First-principles data

- gaseous Sb(NH2), name: amidoantimony: binary-encounter-Bethe (BEB) theory on Hartree-Fock orbitals with an ωB97M-V threshold (remark: not checked against measurements; a ground state's spin is unsure) ⟨σ$_{ion}$ v⟩ for Maxwellian electrons at kT_e = 2 eV 7.5e-16 m³/s, ⟨σ$_{ion}$ v⟩ for Maxwellian electrons at kT_e = 3 eV 4e-15 m³/s, ⟨σ$_{ion}$ v⟩ for Maxwellian electrons at kT_e = 5 eV 1.8e-14 m³/s, ⟨σ$_{ion}$ v⟩ for Maxwellian electrons at kT_e = 10 eV 7.1e-14 m³/s